formula, case, theory, remark, "molecular adsorption energy, E(surface + molecule) − E(surface) − E(molecule) [eV]"
bare Ru(0001) surface, "HfCl4 adsorbed on a full inhibitor layer of 1-octanethiol (bound by OctSH → C8H17S* + ½ H2; 5.7 per nm²), less one molecule per cell,, 1.57 nm² of surface per supercell", rev-vdW-DF2//r2SCAN+rVV10, not checked against measurements; it binds more strongly between the inhibitors; the reference layer relaxed to a lower form, -0.31